Calculated properties

According to DFT-PBE, CuGeP2 in I-42d (on the lattice of CuSnP2) has a mean nearest-neighbor separation of 2.395 Å and an average Ge-site bond length (4 nearest neighbors) of 2.461 Å.

According to DFT-PBEsol, CoB in Pnma (+2% uniaxial strain along [100], other dimensions held) has a mean nearest-neighbor separation of 1.960 Å, a shortest Co–neighbor distance in the first coordination shell of 2.078 Å and a d_max from Co to its first coordination shell of 2.142 Å.

According to DFT-PBE, VNbMo2O10 in P4mm, tetragonal (applied [001]–[100] shear of +2.4%) has a mean nearest-neighbor separation of 1.762 Å, a shortest Mo–neighbor distance in the first coordination shell of 1.783 Å and a d_max from Mo to its first coordination shell of 1.801 Å.

At the DFT-PBEsol level, Hf2W in Cmmm, orthorhombic (+2.4% [010] uniaxial strain, lateral dimensions fixed) shows a mean nearest-neighbor separation of 2.820 Å, a shortest W–neighbor distance in the first coordination shell of 2.642 Å and a d_max from W to its first coordination shell of 2.642 Å.

According to DFT-PBE, ZnSe in I-4m2, tetragonal (at the lattice parameters of MnSe) has a mean nearest-neighbor separation of 2.514 Å and an average Zn-site bond length (4 nearest neighbors) of 2.514 Å.

At the DFT-PBEsol level, MnFe2Ni9 in P-3m1 (+1.5% uniaxial strain along [1-100], other dimensions held) shows a mean nearest-neighbor separation of 2.463 Å, a shortest Fe–neighbor distance in the first coordination shell of 2.466 Å and a d_max from Fe to its first coordination shell of 2.500 Å.

According to DFT-PBEsol, 21R-SiC (biaxially strained by +2% in the (0001) plane, cell otherwise fixed) has a mean nearest-neighbor separation of 1.900 Å, a shortest Si–neighbor distance in the first coordination shell of 1.898 Å and a d_max from Si to its first coordination shell of 1.918 Å.

According to DFT-PBEsol, SnZr3O8 in Amm2, orthorhombic (at the lattice parameters of CeZr3O8) has a mean nearest-neighbor separation of 2.067 Å and an average Sn-site bond length (8 nearest neighbors) of 2.261 Å.